{"formula": "Y3GeO2", "sg": "Immm", "xc": "DFT-r2SCAN", "density [g/cm^3]": 5.81}
{"formula": "K3Gd(BO3)2", "sg": "Pnnm", "xc": "DFT-r2SCAN", "magnetization M [μB/atom]": 0.58}
{"formula": "Y5InGe2 (yttrium indium germanide)", "sg": "I4/mcm", "xc": "DFT-r2SCAN", "magnitude of the Ge quadrupole coupling constant [MHz]": 18.2, "highest nuclear quadrupole resonance frequency of germanium [MHz]": 2.89}
{"formula": "In5GaBr6 (indium gallium bromide)", "sg": "C2/m", "xc": "r²SCAN+rVV10", "nearest-neighbour bond length d(Ga–Br) [Å]": 3.00, "nearest-neighbour bond length d(In–Br) [Å]": 3.07}
{"formula": "Y2ScPt7P3 (yttrium scandium platinum phosphide)", "sg": "I-4m2", "xc": "DFT-r2SCAN", "DOS at EF with SOC [per eV per atom]": 0.36, "E_coh with spin-orbit coupling [eV per atom]": 5.70}
{"formula": "La-Mg-Ga compound La3MgGa2", "sg": "P4/mmm", "xc": "DFT-r2SCAN", "CIELAB lightness L*": 82, "colour parameter a*": -4, "b*": 1, "metric chroma C*ab": 4}
{"formula": "Pt-Au-Zn compound PtAu2Zn3", "sg": "C2/c", "xc": "DFT-r2SCAN", "unscreened Drude plasma energy [eV]": 6.78, "lowest principal unscreened plasma frequency [eV]": 6.08, "−ε′/ε″ (633 nm)": 0.32, "αs (opaque sample) [%]": 31, "T_vis of a 10 nm film [%]": 28, "spectral extent of optical hyperbolicity [eV]": 0.00}
{"formula": "K4CuAgAs2 (potassium copper silver arsenide)", "sg": "C2/m", "xc": "r²SCAN+rVV10", "energy separation between the two highest valence bands [eV]": 0.23}